We ran RPBE//rev-vdW-DF2 on the reaction SiFCH3* → SiCH3* + F* on Si-terminated Mo5Si3(110) (remark: not checked against measurements) and found that its surface reaction energy ΔE, each adsorbate in its own cell is 0.27 eV.
We ran RPBE on an O vacancy near the interface of orthorhombic HfO2(100) on amorphous SiO2 (3.0 Å into the orthorhombic HfO2 from interface 1, total charge 0, reaction: among the atoms of the O vacancy + H2, a step that breaks Hf-H and forms Hf-H and Hf-H) (remark: one path at one site in one model; a more direct path may be much lower; a doubtful saddle; no saddle lies above both ends; not checked against measurements) and found that its apparent activation energy relative to the separated neutral site and gas-phase H2 is -0.07 eV.
When the bimolecular gas-phase addition step HI + VOCl3 → V(OH)Cl3I is calculated with PW6B95-D3(BJ)//ωB97X-D3(BJ) (remark: not checked against measurements), the activation enthalpy at 298 K relative to the separated reactants on the singlet surface is 90.5 kJ/mol.
When H loss from SiH3CH3* to give SiH2CH3* and H* on the Si-terminated (111) facet of CoSi2 already carrying 9.9 Cl adatoms per nm² (cell cross-section 1.12 nm^2) is calculated with optB88-vdW//rev-vdW-DF2 (remark: the same calculation in rev-vdW-DF2 missed its lab check on clean surfaces' barriers; the surface itself rearranges; the layer has a lower arrangement that the search missed; the layer rearranges into a higher form than its reference, and a lower one may exist; may include a further rebuilding of the surface), the forward activation barrier from the adsorbed reactant is 2.51 eV.
When diffusion of Bi along the fcc Ir Σ5 (210)[001] symmetric tilt GB is calculated with DFT (PBEsol) (remark: the same calculation in r2SCAN missed its lab check), the substitutional bismuth energy relative to the most stable bismuth state there is 0.40 eV, the relative stability of the Bi_Ir–V_Ir pair (energy above the most stable Bi state there) is 0.00 eV and the ΔE_int for Bi (interstitial or interstitialcy, relative to the most stable Bi state there) is 2.23 eV.
We ran r2SCAN meta-GGA on interstitial cobalt (Co_i) in inverse spinel zinc orthostannate (P4122) (remark: a lower state may be missing; the guest may have taken a host atom's site) and found that its N_unpaired (q = +4) is 1, its N_unpaired (q = +3) is 0.0, its N_unpaired (q = +2) is 3, its Co site-projected magnetic moment inside the PAW augmentation sphere, defect charge +4 is 0.80 Bohr magnetons and its Co site-projected magnetic moment inside the PAW augmentation sphere, defect charge +2 is 2.67 Bohr magnetons.
We ran DD-r²SCAN on the vacancy–scandium complex (VC–ScSi) in 4H-silicon carbide (most stable geometry for each charge state) (remark: the spin is unsure; not checked against measurements) and found that its minimum eigenvalue of the elastic dipole tensor P(q = -1), electron chemical potential at the VBM (positive for a defect that expands the host) is -6.3 eV, its intermediate principal double-force moment of the defect (elastic dipole, positive = expansive), charge -1, Fermi level at the top of the valence band is 6.1 eV and its maximum principal elastic dipole, charge -1, EF − E_VBM = 0 (positive for expansion) is 21.9 eV.
When an O atom (bonded to 2 In and 2 Zn; 3.33 Å from the defect) at an O vacancy holding one H (charge -1; as H on metal; the missing O was bonded to 1 In, 1 Ga and 2 Zn; nearest metals Ga at 1.9 Å, Zn at 2.1 Å, In at 2.4 Å, Zn at 2.6 Å and In at 3.3 Å) in amorphous mixed oxide of indium, gallium and zinc in the atomic proportions 1:1:4 is calculated with r2SCAN meta-GGA (remark: such values missed their lab check; a learned potential made the glass; it may ionize in a larger cell; metals trap two of the electrons, and in HSE06 such forms are almost never as stable as charge +1), the C_Q(¹⁷O) is 2.64 MHz and the ηQ is 0.37.
We ran r2SCAN meta-GGA on hafnium-site bismuth (BiHf) in HZO (P21) (ordered alloy) and found that its nearest-neighbour distance dNN of Bi (neighbour: O), charge +1 is 2.07 angstrom and its displacement of Bi from the lattice site in charge state +1 is 0.05 angstrom.
When the vacancy–gallium complex (VGe–GaSi) in zinc-blende SiGe (F-43m) (atomically ordered alloy, net magnetization 0 μB/cell (q = +1), 1 μB/cell (q = 0)) is calculated with HSE06 + one-dimensional multiphonon theory (remark: the same atoms are lower as another defect; the carrier changes its orbital on the way; such values missed their lab check badly, and real capture can be far faster), the direct nonradiative multiphonon hole capture cross section at T = 300 K, initial charge state 0 is 2e-14 cm², the direct nonradiative multiphonon hole capture cross section at T = 150 K, initial charge state 0 is 2.7e-14 cm², the direct nonradiative multiphonon hole capture cross section at T = 450 K, initial charge state 0 is 1.5e-14 cm², the hole trapping coefficient at 300 K via direct multiphonon emission, trap charge state 0 prior to capture is 3.4e-07 cm³/s and the thermal activation energy of σp near 300 K, hole capture by the defect in charge state 0 is -0.02 eV.
We ran rev-vdW-DF2 on r²SCAN+rVV10 geometries on the reaction Y-O + NH3 → Y-NH2 + H-O of one molecule with one Y-O bond in amorphous phase of Y2O3 (reaction at one typical 2.16 Å bond, where the attacked Y has 6 O ligands and the departing O binds 4 Y at 87°, 100° and 105° to that bond) (remark: barely checked against measurements; a learned potential made the glass; other bonds change too; probably about 0.2 eV too low, to judge by coupled cluster on molecules; the search is unsure in glasses with a metal; the attacked bond doesn't fully break; includes a lasting rearrangement of the glass) and found that its ETS (vs. free gas + empty glass) is 1.67 eV.
We ran r²SCAN with semicore states on an O atom (bonded to 3 Ga at 1.83 to 2.01 Å) (the highest in coupling of 5 such) in Ga2O3 (amorphous) (pristine, quenched model 6) (remark: such values missed their lab check; a learned potential made the glass) and found that its C_Q(¹⁷O) is 6.34 MHz.
We ran DFT (PBEsol) on diffusion of the pair of substitutional S and a vacancy on Si sites along the (103)[010] symmetric tilt grain boundary in C11b WSi2 (remark: not checked against measurements) and found that its diffusion barrier along [010] is 1.83 eV, its diffusion barrier along [-301] is 2.08 eV, its lowest-direction migration energy relative to bulk is 0.61 eV and its migration barrier in the easiest direction minus the bulk's, plus the segregation energy is -0.51 eV.
When aluminum-site platinum (PtAl) in titanium aluminum carbide (Ti2AlC) (P63/mmc) is calculated with r2SCAN meta-GGA, the net Bader charge of platinum is -2.36 e, the Pt magnetic moment is 0 Bohr magnetons, the V_rel is -2.3 Å³, the closest Pt-Ti contact is 2.86 angstrom and the closest Pt-Al contact is 2.96 angstrom.
When an O atom (bonded to 1 In, 1 Ga and 1 Zn; 1.46 Å from the defect) at interstitial H (charge +1; as a hydroxyl; nearest metals Ga at 2.3 Å, Zn at 2.5 Å, Ga at 2.7 Å, In at 2.7 Å and Ga at 3.0 Å) in amorphous mixed oxide of indium, gallium and zinc in the atomic proportions 3:2:1 is calculated with LAK on r²SCAN geometries (remark: such values missed their lab check; a learned potential made the glass), the C_Q(¹⁷O) is -2.98 MHz.
We ran r²SCAN ΔSCF on r²SCAN+rVV10 geometries on an O atom (in HMnO; bonded to H and Mn; accepting an H bond from O) of the adsorbed product of the step O-Mn(EtCp)* + H2O → O-Mn(OH)* + EtCpH (earlier: Mn(EtCp)2 binds at O-H and loses EtCp as EtCpH) on hydroxylated α-cristobalite SiO2(101) (single silanols, 4.9 OH/nm²) (adsorbate coverage of 0.61 per nm²) (remark: its lab check passed, but had no case like this; the product may have lower forms) and found that its O 1s core-level binding energy (CLBE, from the surface's pre-adsorption vacuum level, aligned to one measured peak) is 537.58 eV, its ΔBE(O 1s) vs. the substrate peak is -0.39 eV, its O 1s initial-state shift vs. the substrate line is -0.49 eV and its O 1s final-state shift vs. the substrate line is 0.10 eV.
When the gas-phase ligand exchange Rh(EtCp)(CO)2 + AlH3 → RhH(CO)2 + AlH2(EtCp) is calculated with transition-state theory with Eckart tunneling on PW6B95-D3(BJ)//ωB97X-D3(BJ) (remark: not checked against measurements), the log10 rate constant (cm3 molecule-1 s-1, 100 °C, high-P limit) is -18.1, the log10 rate constant (cm3 molecule-1 s-1, 200 °C, high-P limit) is -15.9, the log10 rate constant (cm3 molecule-1 s-1, 300 °C, high-P limit) is -15.2 and the log10 rate constant (cm3 molecule-1 s-1, 400 °C, high-P limit) is -14.9.
When the etch step (*Ge)2(*GeH)Ge(OH) + HCl(g) → (*Ge)2GeCl(OH) + *GeH2 (HCl breaking the Ge-Ge dimer bond) on Ge(100)-(2×1) surface with one OH and one H per dimer (all OH on the same side of the dimer row) (at the Ge that loses its 2.51 Å bond, starting from O at 1.80 Å and Ge at 2.44, 2.45, 2.51 Å, 1.28 nm² surface cell) is calculated with r²SCAN+rVV10, the ZPE correction to the transition-state energy relative to the separated reactants is -0.02 eV and the ZPE correction to ΔE_rxn (product relative to separated reactants) is 0.05 eV.
We ran optB88-vdW//rev-vdW-DF2 on the reaction Al(N(CH3)3)* → Al* + N(CH3)3* on Rh(111) precovered with 9.9 AlCl per nm² (cell cross-section 1.01 nm^2) (remark: this method puts whole depositions too far uphill; the surface itself rearranges; the layer rearranges into a higher form than its reference, and a lower one may exist; an adsorbed state may be short-lived) and found that its surface reaction energy ΔE, each adsorbate in its own cell is -0.21 eV.
We ran LAK with a full core hole on r²SCAN geometries on an O atom (neighbours Zn at 2.06 Å (which has 4 O), In at 2.12 Å (5 O), In at 2.16 Å (5 O), In at 2.52 Å (6 O); 1.9 Å from the defect) at an O vacancy (charge +2; the missing O was bonded to 3 In; nearest metals In at 1.9 Å, In at 2.2 Å, In at 2.5 Å, In at 3.0 Å and In at 3.2 Å) in a-InZnO (In:Zn = 2:1) (1 eV smearing, energy calibration from the experimental ZnO peak position) (remark: such values missed their lab check; a learned potential made the glass) and found that its oxygen K-edge XAS onset (0.25 Mb cross-section threshold) is 531.07 eV, its centroid energy of the O K-edge absorption spectrum between 528 and 548 eV is 538.21 eV, its photon energy of the 1st of 4 absorption maxima at the oxygen K edge is 532.6 eV, its position of the 2nd of 4 oxygen K-edge absorption peaks is 535.3 eV, its energy position of peak 3 of 4 in the O K-edge absorption spectrum is 542.1 eV and its location of the 4th of 4 maxima in the O K-edge absorption cross-section is 546.2 eV.
We ran G0W0@ωB97X-D3(BJ)//ωB97X-D3(BJ) on gaseous HfH2Cl2 (name: dichlorodihydridohafnium) (remark: not checked against measurements) and found that its BE of occupied level 1 (levels counted from the highest, degeneracies grouped) is 11.3 eV, its BE of occupied level 2 (levels counted from the highest, degeneracies grouped) is 12.0 eV, its BE of occupied level 3 (levels counted from the highest, degeneracies grouped) is 12.4 eV, its BE of occupied level 4 (levels counted from the highest, degeneracies grouped) is 12.7 eV, its BE of occupied level 5 (levels counted from the highest, degeneracies grouped) is 13.0 eV and its BE of occupied level 6 (levels counted from the highest, degeneracies grouped) is 13.5 eV.
We ran PBE0-D4//rev-vdW-DF2 on solid Fe2(C4H8Se2)(CO)6 (C4H8Se2 has SMILES CC(C[Se-])C[Se-]) (molecular crystal, space group Pnma, 4 formula units per primitive cell) (remark: the same calculation in rev-vdW-DF2 missed its lab check on differences between like compounds) and found that its sublimation energy at 0 K without ZPE is 103.8 kJ/mol, its sublimation enthalpy ΔH_sub at 298 K is 99.3 kJ/mol and its ΔE_disp (D4 part of the static sublimation energy) is 114.7 kJ/mol.
When an uncharged 180° domain wall in an SnS-type monolayer of Sn2SeTe (Sn and Se above, Sn and Te below) (started on a row with an upper metal, two walls per 10 cells) is calculated with DFT-LDA (remark: not checked against measurements; the walls overlap; the wall may be at a saddle, and functionals differ widely), the domain-wall energy per unit length (negative when stripes are favoured) is 8.82 meV/Å and the maximum polar displacement between domain walls normalized to the single-domain value is 0.87.
We ran optB88-vdW//rev-vdW-DF2 on the reaction Ru(Me-amd)2(CO)2* → Ru(Me-amd)(CO)2* + Me-amd* on Ru(0001) precovered with 5.7 NH per nm² (1.59 nm² cell, Me-amd: N,N'-dimethylacetamidinate) (remark: the same calculation in rev-vdW-DF2 missed its lab check on clean surfaces' barriers) and found that its forward activation barrier from the adsorbed reactant is 0.65 eV and its apparent activation energy relative to the gas-phase reactant is -2.63 eV.
We ran RPBE on O diffusion along the Σ13 (431)[-111] symmetric tilt grain boundary in fcc Cu (remark: the same calculation in r2SCAN missed its lab check) and found that its substitutional oxygen energy relative to the most stable oxygen state there is 0.00 eV and its interstitial O energy relative to the most stable O site there is 0.15 eV.
When La on Zr's site next to Y on Zr's site in ZrSiO4 (I41/amd) (charge 0, spin 1, about C1 symmetry, nucleus: Zr with 8 O at 2.05 to 2.30 Å, 2.12 Å from the atom with the most spin) is calculated with r²SCAN on HSE06 geometries (remark: the defect's images may have set the spin's place; the isotropic part is numerically unsure by about 3 MHz; the isotropic part lacks core polarization; in a test radical the isotropic part was over 25% off the all-electron value), the ⁹¹Zr Fermi contact term A_iso is 4.34 MHz.
We ran B3LYP-D4/C-PCM with no outer waters on the monocation [VO(H3SiO4)(H2O)4]⁺ in water solution (distorted octahedral, doublet, ligand bound by 1 O, protonated at O ×3; ligand, in any protonation state: silicate) and found that its bond length between V and the ligand O atom is 1.900 angstrom, its V–oxo bond length is 1.587 angstrom, its d_min(V–OH2) is 2.061 angstrom and its maximum V–O distance to coordinated water is 2.291 angstrom.
We ran rev-vdW-DF2 on an ordered monolayer of the alcohol C8H18O (R-OH → RO* + ½ H2, R = octyl) on clean Mo(110) (4.77 molecules/nm², 1 per cell) (remark: not checked against measurements) and found that its per-molecule reaction energy ΔEr (from the uncoated surface and gaseous reactant, ΔEr < 0 favorable) is -2.23 eV, its energy change per unit area on reaction of the gas with the uncoated surface (negative if energy is released) is -10.7 eV/nm² and its work function Φ of the uncoated substrate is 4.83 eV.
We ran DFT-LDA on a bilayer of GaSe-type GaInTe2 (Te-In-Ga-Te from the bottom) on GaSe-type GaInTe2 (Te-Ga-In-Te from the bottom) sliding from AbbA BaaB to AbbA CbbC stacking (sites lettered from the bottom, anions in capitals) (remark: not checked against measurements; the LDA lacks long-range dispersion) and found that its interlayer binding energy (in AbbA BaaB stacking) is 10.57 meV/Å².
We ran optB86b-vdW on r²SCAN geometries on vacancy-mediated migration of beryllium in titanium disilicide (Fddd) (substitutional on the Si site, paired with V_Si, lattice parameters a < b < c) (remark: not checked against measurements) and found that its solute–vacancy binding enthalpy at 0 K (positive when the pair is bound) is 0.02 eV.
When a 5-atom Mn cluster on bare β-Si3N4(0001) (unreacted adsorbed state) is calculated with rev-vdW-DF2 (remark: the same calculation in r2SCAN+rVV10 missed its lab check; an atom lies within the surface; the surface is metastable, as it has a lower form), the E_upright/heaped − E_flat is 1.57 eV.
When a single Au adatom on Zn(0001) is calculated with DFT (PBEsol) (remark: the same calculation in r2SCAN+rVV10 missed its lab check on metal adatoms), the Ead, free-atom reference (negative for exothermic adsorption) is -2.841 eV.